Computed values

FGaLiO4P (No. 2) by DFT (r2SCAN) -> enthalpy of formation -2.53 eV per atom